DFT results

Compound	System	Theory	Remark	C_Q(¹⁷O) [MHz]	Asymmetry parameter η of the electric field gradient tensor
low-density a-InGaZnO4 (ρ = 4.75 g/cm³)	O atom (bonded to 2 Ga and 1 Zn; 3.56 Å from the defect) at an O vacancy holding one H (charge -1; as H on metal; the missing O was bonded to 2 In, 1 Ga and 1 Zn; nearest metals Ga at 1.7 Å, Zn at 2.6 Å, In at 2.6 Å, In at 3.0 Å and Zn at 3.4 Å)	r2SCAN meta-GGA	such values missed their lab check; a learned potential made the glass; it may ionize in a larger cell; metals trap two of the electrons, and in HSE06 such forms are almost never as stable as charge +1; includes a lasting rearrangement of the glass	4.76	0.77